Computed values

When Ga$_4$O$_3$ (P2$_1$2$_1$2$_1$, no. 19) is calculated with r2SCAN, the volume per atom is 15.4 A^3/atom.